1. LuH₂Br, nanosheet: GGA-PBEsol VBM depth below vacuum 4.4 eV
2. 2H-WSe₂, Si-for-W substitution (Si_W), 1 in every 8 substituted: PET-OMat-S+D3(BJ) (machine-learned potential) energy of substitution 3.4 eV